Fe3 Ga2 Sc3 Se12 in #173 / DFT-r2SCAN (remark: the magnetic order is undecided) / largest atomic moment 3.50 μB / magnetisation 0.11 T / size of the spin polarisation at Fermi level 55 % / lead of parallel spins over the best other order -320.8 meV per magnetic atom
Co3 Li2 Nb1 O8 in #186 / r²SCAN+U / calculated band gap 2.27 eV
Ba2SrHf2O7 in I4/mmm / r²SCANh / formation energy -3.52 eV per atom
Na2Li2PbO4 in C2/m / DFT-r2SCAN / magnetic moment 0.00 μB per atom